Calculated properties

- Ni3In2Se (No. 187): r2SCAN+rVV10 rigidity modulus 26 GPa, Young's modulus 72 GPa
- CaPo (calcium polonide) (No. 194), temperature: 300: derived from AMSET without the carriers' screening of phonons (r2SCAN's bands fitted to HSE06's, with spin-orbit coupling), and from the phonons' Boltzmann equation (r2SCAN+rVV10) maximum n-type thermoelectric figure of merit at 900 K (κL scaled from 300 K) 0.78
- Ca4GeTe5 (R-3m): r2SCAN+rVV10 calculated VBM–CBM gap 1.88 eV
- KTeOF3 (No. 4): r2SCAN electronic contribution to the dielectric constant from r2SCAN 2.23
- GaHfNbO6 (Pc): Meep, on r2SCAN with the gap of HSE06 wire-grid polarizer extinction ratio at 193 nm 34.2 dB, transmittance of the wire-grid polariser at a wavelength of 193 nm 23 %
- Rb4KTlCd2Ga2Se8 (No. 4): r2SCAN theoretical density 4.54 g/cm³, decomposition energy ΔEd (compound minus competing phases) 3 meV atom⁻¹, cohesive energy per atom 2.98 eV/atom
- LiNbRhTl (No. 216): r2SCAN theoretical density 10.53 g/cm³, decomposition energy ΔEd (compound minus competing phases) 135 meV atom⁻¹, cohesive energy per atom 4.10 eV/atom
- HfZr5N4 (C2/m): r2SCAN theoretical density 7.93 g/cm³, decomposition energy ΔEd (compound minus competing phases) 52 meV atom⁻¹, cohesive energy per atom 6.96 eV/atom, electronic density of states at the Fermi level N(EF) 0.48 per eV per atom
- CuMoO4 (P21/c), temperature: 150: Boltzmann equation in r2SCAN+U mean relative phonon linewidth at 150 K (BTE, r2SCAN+U) 2.44 %, wave-like tunneling fraction of the lattice thermal conductivity at 150 K from the Boltzmann transport equation with r2SCAN+U 19.94 %
- BeAl9BO16 (No. 160), temperature: 300, grain: 20: HSE06 average isotopically pure lattice thermal conductivity at 300 K (BTE, HSE06) 19.58 W/m·K, four-phonon scattering rate normalized to the total rate for heat-carrying phonons at 300 K (BTE at the HSE06 level) 1.8 %, Λ50 at 300 K (phonon BTE, HSE06) 78.5 nm
- MnSe (manganese selenide) (No. 194): r2SCAN, Reuss's bound at 300 K BR (300 K, r2SCAN) 67.7 GPa
- CuGaSi2P4 (No. 82), (121)-oriented surface: r2SCAN specific surface energy 1.12 J m⁻²
- Cu6BeAl (No. 225): r2SCAN magnetic moment per atom 0.00 μ_B/atom
- LiBeCr(PO4)2 (No. 143): r2SCAN+U compression modulus 142 GPa
- scheelite-type zirconium silicate: Boltzmann equation in r2SCAN proportion of κL due to wave-like phonon tunnelling at 300 K (Boltzmann equation, r2SCAN) 2.03 %, highest-to-lowest directional ratio of lattice thermal conductivity κl at 300 K obtained by solving the BTE with r2SCAN force constants 1.50, lattice thermal conductivity along the least conductive direction at 300 K (BTE, r2SCAN) 12.13 W/m·K, mean fractional phonon linewidth ⟨Γ/ω⟩ at T = 300 K from r²SCAN 0.8 %, mean phonon thermal conductivity at 300 K calculated with the r2SCAN functional 16.21 W/m·K; vs measured: ZrSiO4 (zircon, I41/amd): thermal conductivity 0.05 W/(cm K) (ceramic)
- AgAuHg (No. 40): r2SCAN+rVV10 rigidity modulus 19 GPa, Young's modulus 53 GPa